First-principles data

When the reaction HfCp(NMe2)3 → Hf(C5H5)(NMe2)2* + NMe2* (HfCp(NMe2)3 = (cyclopentadienyl)tris(dimethylamido)hafnium) on Ru(0001) with 1 ML of H in fcc hollow sites (1.01 nm² supercell) is calculated with r2SCAN+rVV10 (remark: crowded by its periodic images), the dTS(Hf–N) of the bond cleaved in the reaction is 3.19 Å and the lower limit on the imaginary-mode wavenumber at the TS is 35 1/cm. We ran r2SCAN+rVV10 on the reaction HfCp(NMe2)3 → Hf(C5H5)(NMe2)2* + NMe2* (HfCp(NMe2)3 = (cyclopentadienyl)tris(dimethylamido)hafnium) on clean (110) surface of molybdenum (1.12 nm² supercell) (remark: crowded by its periodic images) and found that its dTS(Hf–N) of the bond cleaved in the reaction is 2.82 Å and its lower limit on the imaginary-mode wavenumber at the TS is 65 1/cm.